1. TiGeO4 in Cmmm, (100) surface: r2SCAN ionization potential (IP) 7.82 eV
2. copper chromium zirconium selenide CuCrZrSe4 in Imma, #74, (110) surface: r2SCAN ionization potential (IP) 5.34 eV